We ran r²SCAN+rVV10 on rev-vdW-DF2 geometries on an ordered monolayer of the sulfonic acid C8H18O3S (R-SO3H → RSO3* + ½ H2, R = octyl) on pristine (110) facet of Ta (3.72 molecules per square nanometre, with 2 in the computational cell) (remark: not checked against measurements) and found that its reaction energy per molecule relative to the uncoated surface and gas-phase molecules (negative = favorable) is -3.31 eV and its work function Φ of the uncoated substrate is 5.01 eV.

We ran rev-vdW-DF2 on an ordered monolayer of the phosphonic acid C18H39O3P (R-PO(OH)2 → RPO3H* + H*, R = octadecyl, H* on a surface anion) on bare α-Al2O3(1-102) (4.11 molecules per nm², 1 per cell) (remark: not checked against measurements) and found that its reaction energy per molecule relative to the uncoated surface and gas-phase molecules (negative = favorable) is -5.46 eV and its energy change per unit area on reaction of the gas with the uncoated surface (negative if energy is released) is -22.4 eV/nm².

When an ordered monolayer of the carboxylic acid C7H5F9O2 (R-COOH → RCOO* + ½ H2, R = 1H,1H,2H,2H-perfluorohexyl) on pristine (111) facet of Rh (3.22 molecules per square nanometre, with 2 in the computational cell) is calculated with rev-vdW-DF2 (remark: not checked against measurements), the reaction energy per molecule relative to the uncoated surface and gas-phase molecules (negative = favorable) is -1.25 eV, the energy change per unit area on reaction of the gas with the uncoated surface (negative if energy is released) is -4.0 eV/nm² and the work function Φ of the uncoated substrate is 5.46 eV.

When an ordered monolayer of C6H6O (R-OH → RO* + H*, R = phenyl, H* on a surface anion) on adsorbate-free hexagonal-phase La2O3(0001) (4.99 molecules per square nanometre, with 2 in the computational cell) is calculated with r²SCAN+rVV10 on rev-vdW-DF2 geometries (remark: not checked against measurements; includes a rearrangement of the surface), the reaction energy per molecule relative to the uncoated surface and gas-phase molecules (negative = favorable) is -1.88 eV.

When an ordered monolayer of the phosphonic acid C10H6F17O3P (R-PO(OH)2 → RPO3H* + ½ H2, R = 1H,1H,2H,2H-perfluorodecyl) on pristine (111) facet of Al (2.42 molecules per square nanometre, with 1 in the computational cell) is calculated with BEEF-vdW on rev-vdW-DF2 geometries (remark: not checked against measurements; a thicker slab binds a little more weakly), the reaction energy per molecule relative to the uncoated surface and gas-phase molecules (negative = favorable) is -2.99 eV.

We ran rev-vdW-DF2 on an ordered monolayer of the amine C18H39N (R-NH2 → RNH2*, R = octadecyl) on bare Ni(111) (5.5 molecules per nm², 2 per cell) (remark: not checked against measurements) and found that its reaction energy per molecule relative to the uncoated surface and gas-phase molecules (negative = favorable) is -2.20 eV, its energy change per unit area on reaction of the gas with the uncoated surface (negative if energy is released) is -12.1 eV/nm² and its work function Φ of the uncoated substrate is 5.36 eV.

When an ordered monolayer of the alcohol C18H38O (R-OH → RO* + ½ H2, R = octadecyl) on pristine (111) facet of Au (3.92 molecules per square nanometre, with 2 in the computational cell) is calculated with rev-vdW-DF2 (remark: not checked against measurements; without the herringbone reconstruction), the reaction energy per molecule relative to the uncoated surface and gas-phase molecules (negative = favorable) is -0.62 eV, the energy change per unit area on reaction of the gas with the uncoated surface (negative if energy is released) is -2.4 eV/nm² and the work function Φ of the uncoated substrate is 5.49 eV.

When an ordered monolayer of the thiol C11H25NS (R-SH → RS* + ½ H2, R = 11-aminoundecyl) on bare Ag(111) (5.56 molecules per nm², 2 per cell) is calculated with optB88-vdW on rev-vdW-DF2 geometries (remark: not checked against measurements; without the metal adatoms that real thiolates bind), the reaction energy per molecule relative to the uncoated surface and gas-phase molecules (negative = favorable) is -2.05 eV.

We ran BEEF-vdW on rev-vdW-DF2 geometries on an ordered monolayer of the thiol C4H10S (R-SH → RS* + ½ H2, R = butyl) on pristine (110) facet of Cu (5.58 molecules per square nanometre, with 1 in the computational cell) (remark: not checked against measurements; without the metal adatoms that real thiolates bind; a thicker slab binds a little more weakly) and found that its reaction energy per molecule relative to the uncoated surface and gas-phase molecules (negative = favorable) is -1.32 eV.

We ran BEEF-vdW on rev-vdW-DF2 geometries on an ordered monolayer of the carboxylic acid C12H22O2 (R-COOH → RCOO* + H*, R = undec-10-enyl, H* on a surface anion) on bare rutile SnO2(110) (2.33 molecules per nm², 1 per cell) (remark: not checked against measurements; sensitive to the slab's thickness) and found that its reaction energy per molecule relative to the uncoated surface and gas-phase molecules (negative = favorable) is -2.88 eV.

When an ordered monolayer of the alcohol C8H18O (R-OH → RO* + ½ H2, R = octyl) on pristine (110) facet of Mo (4.09 molecules per square nanometre, with 2 in the computational cell) is calculated with r²SCAN+rVV10 on rev-vdW-DF2 geometries (remark: not checked against measurements), the reaction energy per molecule relative to the uncoated surface and gas-phase molecules (negative = favorable) is -2.39 eV and the work function Φ of the uncoated substrate is 4.77 eV.

When an ordered monolayer of the thiol C11H24OS (R-SH → RS* + ½ H2, R = 11-hydroxyundecyl) on pristine (111) facet of Ir (3.93 molecules per square nanometre, with 1 in the computational cell) is calculated with rev-vdW-DF2 (remark: not checked against measurements; a thicker slab probably binds a little more strongly), the reaction energy per molecule relative to the uncoated surface and gas-phase molecules (negative = favorable) is -2.73 eV and the energy change per unit area on reaction of the gas with the uncoated surface (negative if energy is released) is -10.7 eV/nm².

When an ordered monolayer of the amine C6H7N (R-NH2 → RNH2*, R = phenyl) on bare Re(0001) (3.81 molecules per nm², 2 per cell) is calculated with rev-vdW-DF2 (remark: not checked against measurements; not every molecule is bonded to the surface; a ring has leant over, and binds through its carbons), the reaction energy per molecule relative to the uncoated surface and gas-phase molecules (negative = favorable) is -1.41 eV and the energy change per unit area on reaction of the gas with the uncoated surface (negative if energy is released) is -5.4 eV/nm².

When an ordered monolayer of the phosphonic acid C8H19O3P (R-PO(OH)2 → RPO3H* + H*, R = octyl, H* on a surface anion) on bare GaN(10-10) (4.06 molecules per nm², 2 per cell) is calculated with r²SCAN+rVV10 on rev-vdW-DF2 geometries (remark: not checked against measurements; protons moved, so the layer isn't quite the equation's product), the reaction energy per molecule relative to the uncoated surface and gas-phase molecules (negative = favorable) is -5.20 eV.

We ran r²SCAN+rVV10 on rev-vdW-DF2 geometries on an ordered monolayer of the silanetriol C8H20O3Si (O-H* + R-Si(OH)3 → O-Si(OH)2R* + H2O, R = octyl) on monoclinic HfO2(001) hydroxylated to 7.6 bridging OH nm⁻² (3.79 molecules per square nanometre, with 1 in the computational cell) (remark: not checked against measurements; the silanes aren't cross-linked) and found that its reaction energy per molecule relative to the uncoated surface and gas-phase molecules (negative = favorable) is -1.74 eV.

We ran BEEF-vdW on rev-vdW-DF2 geometries on an ordered monolayer of the sulfonic acid C6H6O3S (R-SO3H → RSO3* + H*, R = phenyl, H* on a surface anion) on pristine (10-10) face of AlN (3.24 molecules per square nanometre, with 1 in the computational cell) (remark: not checked against measurements) and found that its reaction energy per molecule relative to the uncoated surface and gas-phase molecules (negative = favorable) is -4.81 eV.

We ran r²SCAN+rVV10 on rev-vdW-DF2 geometries on an ordered monolayer of the alcohol C18H38O (R-OH → RO* + ½ H2, R = octadecyl) on bare Co(0001) (4.76 molecules per nm², 1 per cell) (remark: not checked against measurements) and found that its reaction energy per molecule relative to the uncoated surface and gas-phase molecules (negative = favorable) is -2.46 eV and its work function Φ of the uncoated substrate is 5.12 eV.

When an ordered monolayer of the amine C18H39N (R-NH2 → RNH2*, R = octadecyl) on pristine (110) face of RuO2 (2.55 molecules per square nanometre, with 1 in the computational cell) is calculated with rev-vdW-DF2 (remark: not checked against measurements; r2SCAN+rVV10's magnetism here may be an artefact; without spin, though the layer may be magnetic), the reaction energy per molecule relative to the uncoated surface and gas-phase molecules (negative = favorable) is -3.54 eV and the energy change per unit area on reaction of the gas with the uncoated surface (negative if energy is released) is -9.0 eV/nm².

When an ordered monolayer of the carboxylic acid C5H10O2 (R-COOH → RCOO* + H*, R = butyl, H* on a surface anion) on bare tetragonal SrTiO3(001), TiO2-ended (4.95 molecules per square nanometre, with 3 in the computational cell) is calculated with r²SCAN+rVV10 on rev-vdW-DF2 geometries (remark: not checked against measurements), the reaction energy per molecule relative to the uncoated surface and gas-phase molecules (negative = favorable) is -2.19 eV.

When an ordered monolayer of the sulfonic acid C18H38O3S (R-SO3H → RSO3* + H*, R = octadecyl, H* on a surface anion) on adsorbate-free wurtzite-structure ZnO(10-10) (2.98 molecules per square nanometre, with 1 in the computational cell) is calculated with BEEF-vdW on rev-vdW-DF2 geometries (remark: not checked against measurements), the reaction energy per molecule relative to the uncoated surface and gas-phase molecules (negative = favorable) is -3.82 eV.

When an ordered monolayer of the carboxylic acid C7HF5O2 (R-COOH → RCOO* + ½ H2, R = pentafluorophenyl) on pristine (110) face of RuAl (3.99 molecules per square nanometre, with 2 in the computational cell) is calculated with rev-vdW-DF2 (remark: not checked against measurements; r2SCAN+rVV10's magnetism here may be an artefact), the reaction energy per molecule relative to the uncoated surface and gas-phase molecules (negative = favorable) is -1.81 eV, the energy change per unit area on reaction of the gas with the uncoated surface (negative if energy is released) is -7.2 eV/nm² and the work function Φ of the uncoated substrate is 4.94 eV.

We ran BEEF-vdW on rev-vdW-DF2 geometries on an ordered monolayer of the phosphonic acid C18H39O3P (R-PO(OH)2 → RPO3H* + H*, R = octadecyl, H* on a surface anion) on bare β-Ga2O3(010) (2.91 molecules per nm², 2 per cell) (remark: not checked against measurements; the uncoated surface has a lower, rebuilt form; protons moved, so the layer isn't quite the equation's product; includes a rearrangement of the surface) and found that its reaction energy per molecule relative to the uncoated surface and gas-phase molecules (negative = favorable) is -4.34 eV.

When an ordered monolayer of the amine C10H6F17N (R-NH2 → RNH2*, R = 1H,1H,2H,2H-perfluorodecyl) on pristine (0001) facet of Ti (2.69 molecules per square nanometre, with 1 in the computational cell) is calculated with r²SCAN+rVV10 on rev-vdW-DF2 geometries (remark: not checked against measurements; r2SCAN+rVV10's magnetism here may be an artefact; without spin, though the layer may be magnetic), the reaction energy per molecule relative to the uncoated surface and gas-phase molecules (negative = favorable) is -2.19 eV.

When an ordered monolayer of the phosphonic acid C12H27O3P (R-PO(OH)2 → RPO3* + H2, R = dodecyl) on pristine (111) facet of Pt (3.75 molecules per square nanometre, with 1 in the computational cell) is calculated with BEEF-vdW on rev-vdW-DF2 geometries (remark: not checked against measurements), the reaction energy per molecule relative to the uncoated surface and gas-phase molecules (negative = favorable) is -0.13 eV and the work function Φ of the uncoated substrate is 5.92 eV.